Computed values

With transition-state theory on optB88-vdW//r2SCAN+rVV10, we obtain for the reaction Si-H* + SiMe3(NMe2) → Si-SiMe3* + HNMe2 (SiMe3(NMe2) = (dimethylamino)trimethylsilane) on Si(100)-(2×1) surface with one OH and one H per dimer and all OH groups aligned on one side of the row (1.18 nm² cell, gas at 10 Pa) (remark: r2SCAN+rVV10 missed its lab check on sticking probabilities; with estimated vibrations) a log10 of the rate constant of the reaction from the adsorbed state in s⁻¹ (250 °C) of -4.1.